DFT results

NaPt6Ge4 [P-6m2] by DFT (r2SCAN) → energy of the top of the occupied d states -1.90 eV